Calculated properties

* reduced-density amorphous InGaZnO4 (ρ = 5.53 g cm⁻³), Zn atom (bonded to 4 O; 3.62 Å from the defect) at an O vacancy (charge +2; the missing O was bonded to 1 In, 2 Ga and 1 Zn; nearest metals In at 2.4 Å, Ga at 2.5 Å, Zn at 2.5 Å, Ga at 2.7 Å and Ga at 3.3 Å): LAK on r2SCAN geometries (remark: such values missed their lab check; a learned potential made the glass) ⁶⁷Zn quadrupolar coupling constant C_Q -23.2 MHz
* the reaction CH3CHCHC* → CH2CHCHC* + H* on Si-terminated NbSi2(10-12): RPBE//rev-vdW-DF2 intrinsic activation energy of the surface step, from the adsorbed reactant 1.31 eV
* hydroxylated MgO(111), with 13.1 bridging OH per nm², 0.92 nm² surface cell: r2SCAN+rVV10 valence band maximum of the slab's upper half relative to vacuum -3.83 eV, lowest unoccupied eigenvalue of the upper half of the slab, aligned to the vacuum level -0.58 eV
* hydroxylated monoclinic ZrO2(-111), with 4.5 bridging OH per nm², carrying the product of O-H* + Ru(tmm)(CO)3 → O-Ru(CO)3(tmm·H)*, reaction Ru(CO)3(tmm·H)* + H2 → Ru(CO)2(tmm·H)(H2)* + CO, 1.33 nm² surface unit cell, gas-phase pressure of 10 Pa: transition-state theory on rev-vdW-DF2//r2SCAN+rVV10 (remark: not checked against measurements; a lower path may exist; the ligand could probably leave far faster unaided) activation energy for reaction out of the adsorbed state from the Arrhenius equation at 250 °C 0.96 eV, log10(k/s⁻¹) from the adsorbed state at 250 °C 5.0, decadic logarithm of the reverse reaction rate constant, k in s⁻¹, at 250 °C 13.0, log10 of the reaction probability per impingement at T = 250 °C -9.4